DFT results

Crystal  Symmetry  Method  E_form [eV atom⁻¹]
Ca2FeN2  Ibam  r2SCAN  -0.62